DFT results

* Si3Ge in the P-4m2 structure with 12.5% Tl occupancy of the Ge sublattice (1.5×10²¹ cm⁻³), ordered alloy host, periodically repeated neutral impurities of -42m point symmetry, r2SCAN lattice of the dopant-free host: r2SCAN (remark: not checked against measurements) mean nearest-neighbor distance of Tl 2.533 Å, displacement of Tl from the lattice site 0.00 Å, mean nearest-neighbor distance of the replaced atom in the undoped host 2.396 Å